crystal, case, theory, remark, result
surface reaction MoO(C2H4)Cl2_ads → MoOCl2_ads + C2H4_ads over Mo(110), -, rev-vdW-DF2, this method puts whole depositions too far uphill, reaction energy (each species adsorbed separately) -0.10 eV
amorphous SiO2 film surface with an areal OH density of 4.1/nm², "reaction [C2H3O2]* + MoF6 → F* + [C2H3O2]MoF5 at a full inhibitor layer of acetic acid (bound by AcOH + OH* → C2H3O2* + H2O; 3.4 per nm²), less one molecule per cell,, slab cell with a surface area of 1.45 nm²", r²SCAN+rVV10, not checked against measurements; one patch of a glass that a learned potential made; the slab has a lower form, reaction energy (from the separated reactants to the adsorbed products) -1.14 eV; reaction energy (from the separated reactants to the separated products) -0.19 eV
the reaction cyclo[CH(CH2CH3)CH2CH2CH2CH2]* → cyclo[C(CH2CH3)CH2CH2CH2CH2]* + H* on Ni-terminated δ-Ni2Si(100) (axes b < a < c), -, RPBE//rev-vdW-DF2, not checked against measurements, reaction energy (each species adsorbed separately) 0.81 eV
bare Ru(0001), "reaction HfCl4 → HfCl3* + Cl* at a full inhibitor layer of iodoethane (bound by EtI → C2H4* + I* + ½ H2; 2.5 per nm²), 1.57 nm² cell", optB88-vdW//r²SCAN+rVV10, "not checked against measurements; the inhibitors move aside, over an unknown barrier", reaction energy (from the separated reactants to the adsorbed products) -0.50 eV